First-principles data

When the (101̄0) surface plane of AuYbSb (space group P6₃mc) (4.0 Å film) is calculated with PBEsol, the surface energy is 0.93 J/m^2.

We ran r2SCAN on the (100) surface plane of NbSiC₂ (space group Pmn2₁) (4.8 Å film) and found that its N(E) within ~0.2 eV of EF is 0.210 states/eV per atom.

We ran HSE06 on CoTi₄Ge₃ (space group I4/mcm) and found that its computed E_gap is 0.00 eV.

When the (0001) surface plane of Pd₃Pt₂Y (space group R3̄m) (7.0 Å film) is calculated with vdW-DF3-opt1 (remark: doubtful: it includes the strain energy of another functional's geometry), the surface energy is 1.73 J/m^2.

When the (100) surface plane of Ir₂LaMg₄ (space group P4₂/mnm) (12.6 Å film) is calculated with HSE06 (remark: doubtful: it includes the strain energy of another functional's geometry), the surface energy is 1.33 J/m^2.

We ran HSE06+D3 on a two-dimensional structure of ordered HfS₁.₅Se₀.₅ (space group P3̄m1) (1 layer) and found that its average distance from each atom to its closest neighbor is 2.556 Å, its height difference Δz between the highest and lowest atoms is 3.239 Å and its lattice parameter a is 7.298 Å.

We ran PET-OMat-S (machine-learned potential) on Os substituting for Ir (OsIr) in IrCaO₄ (space group P2₁/c) (1 in 4) and found that its substitution energy E_sub is -1.70 eV.

We ran HSE06 on the (101̄0) surface plane of InRuSc (space group P6̄2m) (10.9 Å film) and found that its electron work function is 4.17 eV.